Compound & System & Theory & Remark & Distance from Li to Si (the 3rd to 5th nearest Si among the neighbors of Li and of its starting site) [Å] & Stretching force constant between Li and Si (the 3rd to 5th nearest Si among the neighbors of Li and of its starting site) [eV/Å²] & Distance from Li to Si (the 6th nearest Si among the neighbors of Li and of its starting site) [Å] & Stretching force constant between Li and Si (the 6th nearest Si among the neighbors of Li and of its starting site) [eV/Å²] & Distance from Li to Si (the 7th nearest Si among the neighbors of Li and of its starting site) [Å] & Stretching force constant between Li and Si (the 7th nearest Si among the neighbors of Li and of its starting site) [eV/Å²] \\
\hline
4H-silicon carbide & Li-for-C substitution, 4H, Li_C(k), q = +3, Li atom relaxed off-site, akin to an Li_i–vacancy complex & PBEsol & from a small supercell, whose images affect the defect strongly & 2.36 & 3.5 & 2.38 & 3.1 & 3.68 & -0.1 \\